formula & symmetry & case & method & remark & result \\
\hline
TaN & P$\bar{6}$2m, no. 189 & Ga substituting for Ta (Ga$_{Ta}$), lowest-energy inequivalent site, rich limits bounded by the elemental phases or spontaneous vacancy formation, competing compounds not considered & r2SCAN meta-GGA & not checked against measurements; may not be converged with the cell's size & solution energy of Ga under Ta-rich conditions, relative to bulk Ga 3.28 eV; solution energy of Ga under N-rich conditions, relative to bulk Ga 0.58 eV \\
Co atom inserted into amorphous La$_2$O$_3$ & - & charge state 0, averaged over the lowest-energy site in each cell & PBEsol on r2SCAN geometries & not checked against measurements; a learned potential made the glass; an electronic state is unsure; charge or spin leaves the guest in some cells; the glass settled further in some cells & E$_{sol}$ vs. bulk Co 1.50 eV; E$_{sol}$ (ref. free Co atom) -4.32 eV \\
TaC & Fm$\bar{3}$m, no. 225 & V_Ta–P complex, P coordinated by 3 C, vacancy formation energy included, P from PH$_3$ releasing H$_2$, removed Ta referenced to elemental Ta & PBEsol on rescaled r2SCAN geometries & not checked against measurements & solution energy without ZPE correction 4.34 eV; zero-point-corrected dissolution energy (zero-point term from r²SCAN) 4.16 eV \\
amorphous TiSi2O6 & - & one NH3 molecule, at one cell's lowest site, centred 2.28 Å from the nearest atom of the undisturbed glass, closest contact N to Si 1.95 Å & r2SCAN+rVV10 & not checked against measurements; a learned potential made the glass & E$_{sol}$ (vs. free gas, < 0 if bound) -1.10 eV; E$_{sol}$(with ZPE) − E$_{sol}$(without ZPE) 0.18 eV \\
an extra Ru atom in amorphous Sc2O3 & - & charge +2, Fermi level at mid-gap, mean over cells' lowest sites & DD-PBE0 on r2SCAN geometries & not checked against measurements; a learned potential made the glass; the glass settled further in some cells & E$_{sol}$ (ref. free Ru atom) -3.29 eV \\
Mo$_2$C & Pbcn, no. 60 & Cd interstitial (Cd$_{i}$) & optB86b-vdW on r2SCAN geometries & not checked against measurements & Cd defect formation energy (reference: elemental bulk Cd) 7.40 eV \\
IrSi & Pnma, no. 62 & V_Si–S complex, S coordinated by 6 Ir and 2 Si, vacancy formation energy included, S from H$_2$S releasing H$_2$, removed Si referenced to elemental Si & r2SCAN meta-GGA & not checked against measurements & solution energy without ZPE correction 2.09 eV; ZPE-corrected solution energy 2.01 eV \\
TiSi$_2$ & Fddd, no. 70 & Ca substituting for Si (Ca$_{Si}$), chemical-potential range limited by precipitation of the pure elements or by vacancies forming spontaneously, without other compounds as competing phases & r2SCAN meta-GGA & not checked against measurements & solution energy of Ca under Ti-rich conditions, relative to bulk Ca 2.24 eV; solution energy of Ca under Si-rich conditions, relative to bulk Ca 3.03 eV \\
AuAl$_2$ & Fm$\bar{3}$m, no. 225 & Ag substituting for Al (Ag$_{Al}$) & r2SCAN meta-GGA & not checked against measurements & solution energy of Ag relative to bulk Ag and bulk Al 1.18 eV \\
RuAl & Pm$\bar{3}$m, no. 221 & Y substituting for Ru (Y$_{Ru}$) & PBEsol on r2SCAN geometries & not checked against measurements & solution energy of Y relative to bulk Y and bulk Ru 1.55 eV \\
Zn atom inserted into amorphous ZrSiO$_4$ & - & charge state 0, averaged over the lowest-energy site in each cell & r2SCAN+rVV10 on r2SCAN geometries & not checked against measurements; a learned potential made the glass & E$_{sol}$ vs. bulk Zn 1.25 eV; E$_{sol}$ (ref. free Zn atom) -0.43 eV \\
an extra Ti atom in amorphous HfAl2O5 & - & charge +1, Fermi level at mid-gap, mean over cells' lowest sites & r2SCAN meta-GGA & not checked against measurements; a learned potential made the glass; charge or spin leaves the guest in some cells; the glass settled further in some cells & E$_{sol}$ vs. bulk Ti 0.32 eV; E$_{sol}$ (ref. free Ti atom) -4.32 eV \\
TiAlN$_2$ & I4$_1$/amd, no. 141 & V_N–B complex, B in V_N (3 Ti, 3 Al nearby), solution energy with vacancy formation, B from B$_2$H$_6$, H$_2$ released, μ_N = elemental N & PBEsol on rescaled r2SCAN geometries & not checked against measurements & solution energy without ZPE correction 3.96 eV; zero-point-corrected dissolution energy (zero-point term from r²SCAN) 3.67 eV \\
ZrSi$_2$ & Cmcm, no. 63 & In substituting for Si (In$_{Si}$), lowest-energy inequivalent site, rich limits bounded by the elemental phases or spontaneous vacancy formation, competing compounds not considered & RPBE on r2SCAN geometries & not checked against measurements & solution energy of In under Zr-rich conditions, relative to bulk In 0.00 eV; solution energy of In under Si-rich conditions, relative to bulk In 0.83 eV \\
extra yttrium atom in organosilicate glass (SiCOH) in which every Si bears one methyl group & - & charge state 0, averaged over the lowest-energy site in each cell & PBEsol on r2SCAN geometries & not checked against measurements; the glass is a bond-switching model & E$_{sol}$ vs. bulk Y 1.09 eV; E$_{sol}$ (ref. free Y atom) -3.52 eV \\
an extra Ir atom in organosilicate glass (SiCOH) with one methyl group to three Si & - & charge +2, Fermi level at mid-gap, mean over cells' lowest sites & r2SCAN meta-GGA & not checked against measurements; the glass is a bond-switching model & E$_{sol}$ vs. bulk Ir 8.02 eV; E$_{sol}$ (ref. free Ir atom) 0.92 eV \\
NbB$_2$ & P6/mmm, no. 191 & Sb substituting for Nb (Sb$_{Nb}$) & r2SCAN meta-GGA & not checked against measurements; the ideal crystal is unstable in this method & solution energy of Sb relative to bulk Sb and bulk Nb 7.86 eV \\
ZrC & Fm-3m & Li on Zr's site & RPBE on r2SCAN geometries & not checked against measurements & solution energy of Li relative to bulk Li and bulk Zr 5.84 eV \\
one additional Mg atom in an amorphous SiOₓ network with x = 1.75 & - & defect charge +2, E$_F$ at mid-gap, mean over cells (lowest-energy site in each) & r2SCAN meta-GGA & not checked against measurements; the glass is a bond-switching model & E$_{sol}$ vs. bulk Mg 1.29 eV; E$_{sol}$ (ref. free Mg atom) -0.42 eV \\
CoSi$_2$ & Fm$\bar{3}$m, no. 225 & Cr interstitial (Cr$_{i}$) & r2SCAN meta-GGA & not checked against measurements & Cr defect formation energy (reference: elemental bulk Cr) -0.52 eV \\
Ru$_2$Al$_3$ & I4/mmm, no. 139 & V_Ru–C complex, C next to 4 Ru and 1 Al, one Al atom moved from its own site to a site of Ru, including the vacancy's formation, C taken from diamond, removed Ru referred to the pure element & RPBE on rescaled r2SCAN geometries & not checked against measurements & solution energy without ZPE correction 3.55 eV \\
Pd$_2$Si & P$\bar{6}$2m, no. 189 & La substituting for Si (La$_{Si}$), lowest-energy inequivalent site & PBEsol on r2SCAN geometries & not checked against measurements & solution energy of La relative to bulk La and bulk Si 1.28 eV \\
extra Co atom in organosilicate glass (SiCOH), CH$_2$ bridge fraction 25% & - & charge state 0, averaged over the lowest-energy site in each cell & DD-PBE0 on r2SCAN geometries & not checked against measurements; the glass is a bond-switching model & E$_{sol}$ (ref. free Co atom) -0.77 eV \\
Cu & Fm-3m & Os on Cu's site & r2SCAN meta-GGA & not checked against measurements & Os defect formation energy (reference: elemental bulk Os) 1.55 eV \\
V$_2$N & P$\bar{3}$1m, no. 162 & Cr interstitial (Cr$_{i}$) & PBEsol on r2SCAN geometries & not checked against measurements & Cr defect formation energy (reference: elemental bulk Cr) 4.47 eV \\
Rh atom inserted into amorphous Na$_2$Si$_2$O$_5$ & - & charge state 0, averaged over the lowest-energy site in each cell & PBEsol on r2SCAN geometries & not checked against measurements; a learned potential made the glass & E$_{sol}$ vs. bulk Rh 3.52 eV; E$_{sol}$ (ref. free Rh atom) -3.16 eV \\
Ni2Si & Pnma & B trapped at a vacancy of Ni, the lowest of the inequivalent Ni sites, B next to 8 Ni, one Si atom moved from its own site to a site of Ni, including the vacancy's formation, B taken from B2H6 with release of H2, removed Ni referred to the pure element & RPBE on rescaled r2SCAN geometries & not checked against measurements & solution energy without ZPE correction 2.72 eV; zero-point-corrected dissolution energy (zero-point term from r²SCAN) 2.37 eV \\
Au & Fm$\bar{3}$m, no. 225 & C interstitial (C$_{i}$), energetically preferred site, surrounded by 4 Au, C chemical potential set by diamond & r2SCAN meta-GGA & this method missed its lab check on heats of solution & solution energy without ZPE correction 4.30 eV \\
Nb atom inserted into amorphous Cu$_{50}$Zr$_{50}$ & - & relaxed from the largest voids, site-averaged & r2SCAN meta-GGA & not checked against measurements; a learned potential made the glass & E$_{sol}$ vs. bulk Nb 1.04 eV \\
HfC & Fm$\bar{3}$m, no. 225 & Ta substituting for Hf (Ta$_{Hf}$), chemical-potential range limited by precipitation of the pure elements or by vacancies forming spontaneously, without other compounds as competing phases & r2SCAN meta-GGA & not checked against measurements & solution energy of Ta under Hf-rich conditions, relative to bulk Ta -0.48 eV; solution energy of Ta under C-rich conditions, relative to bulk Ta -1.93 eV \\
MoN & Pnma & F trapped at a vacancy of N, F next to 6 Mo and 2 N, including the vacancy's formation, F taken from F2 gas, removed N referred to the pure element & RPBE on rescaled r2SCAN geometries & not checked against measurements; the defect's cell may have distorted, which slightly raises its energy & solution energy without ZPE correction 0.20 eV; zero-point-corrected dissolution energy (zero-point term from r²SCAN) 0.23 eV \\
InGaZnO$_4$ in non-crystalline form & - & one Kr atom, site of lowest insertion energy in one supercell, nearest atom of the unperturbed glass 2.09 Å from its center, tightest contact Kr–O 2.74 Å & r2SCAN+rVV10 & not checked against measurements; a learned potential made the glass; bonds of the glass change & E$_{sol}$ (vs. free gas, < 0 if bound) 2.18 eV; E$_{sol}$(with ZPE) − E$_{sol}$(without ZPE) 0.03 eV \\